DFT results

compound & system & functional & remark & isotropic ²⁷Al hyperfine coupling a [MHz] & axial ²⁷Al hyperfine coupling b (A∥ = a + 2b) [MHz] \\
\hline
AlN & vacancy-O pair (Vac_Al–O_N), charge +1, spin 3/2, about Cs symmetry, nucleus: Al with 4 N at 1.87 to 1.89 Å, 1.89 Å from the atom with the most spin, mean of 2 alike & r²SCAN on HSE06 geometries & a state with opposed spins is lower; the ground state is unsure; the isotropic part lacks core polarization & -9.92 & 0.22 \\